Calculated properties

According to PBEsol, TaN (P-62m) (ε-phase structure, in tension along [10-10], other stresses relaxed) has a true stress in tension at 1% strain of 4.43 GPa, a true stress in tension at 2.5% strain of 10.7 GPa, a true stress in tension at 5% strain of 20.2 GPa, a true stress in tension at 7.5% strain of 28.5 GPa, a true stress in tension at 10% strain of 35.4 GPa and a true stress in tension at 12.5% strain of 41.0 GPa.

According to PBEsol, the (111) surface of platinum covered by one quarter of a monolayer of carbon (remark: the added element's arrangement is assumed) has a workfunction of 5.8 eV.

According to LDA, SnS-type PbGeSe2 monolayer, GeSe side up and PbSe side down (uniform polarization reversal at fixed lattice) (remark: not checked against measurements) has an energy barrier for polarization reversal of 46.91 meV per 4-atom cell.

According to RPBE//r2SCAN+rVV10, the reaction Sc* + F* + Hdmae(g) → Sc(dmae)* + HF(g) (dmae = 2-dimethylaminoethoxide) at a top Sc atom (originally bonded to 5 F) on (100) ScF3 at the fivefold site (1.62 nm² supercell) (remark: not checked against measurements; includes a rearrangement of the surface) has a ligand uptake energy (negative = exothermic) of 0.44 eV.

At the r2SCAN ΔSCF level, yttrium-site silicon next to oxygen-site fluorine (SiY–FO) in cubic Y2O3 (Ia-3, No. 206) (charge -2, on the Y site with 6 O at 2.25 to 2.33 Å, atom: Y with 1 F at 2.19 Å and 5 O at 2.19 to 2.41 Å, 2.2 Å from the defect) (remark: such values missed their lab check, which had only other elements; less sure, as charge may have moved towards the hole) shows an Y 3d core-level shift relative to the same site in the perfect crystal of -0.65 eV, an Y 3d core-level shift with respect to the site-averaged pristine bulk value of -0.57 eV and a screening contribution to the Y 3d binding-energy shift with respect to the corresponding site in the pristine crystal of -0.21 eV.

According to harmonic transition-state theory on optB88-vdW//rev-vdW-DF2, the dissociation of adsorbed CO2 into adsorbed CO and O on the Si/Ti-terminated Ti5Si3(0001) surface (remark: the same calculation in rev-vdW-DF2 missed its lab check on barriers; the program warned about an electronic state; the saddle is mainly another motion than the bond's breaking) has a lg(k_fwd/s⁻¹) at 200 °C of 7.8, a lg(k_fwd/s⁻¹) at 300 °C of 8.7, a lg(k_fwd/s⁻¹) at 400 °C of 9.3 and a log10 of the reactive sticking coefficient at 300 °C of 0.0.

According to rev-vdW-DF2, Br loss from TaBr5* to give TaBr4* and Br* on the Si-terminated (10-12) facet of TaSi2 already carrying 13.8 H adatoms per nm² (supercell area of 1.53 nm²) has a stretched Ta-Br bond length in the TS geometry (bond breaking) of 3.29 Å, a modulus of the imaginary harmonic frequency of the transition structure on a rigid slab of 16 cm⁻¹, a net atomic Bader charges summed over the adsorbate in the transition state of -0.23 e and an E_ZPE(TS) − E_ZPE(IS) of 0.00 eV.

At the PBEsol on rescaled r2SCAN geometries level, a free-standing 1.54 nm diameter [110] nanowire of Ta (Im-3m) (48 atoms per repeat) (remark: functionals differ widely on its moments) shows a maximum magnetic moment per atomic site of 0.00 Bohr magnetons.